Simulation summary

BaPdIO6 (space group No. 5) was studied in r²SCAN, where its hole mass (along b) equals 12 m_e and its hole mass (at 20° from a) equals 15 m_e.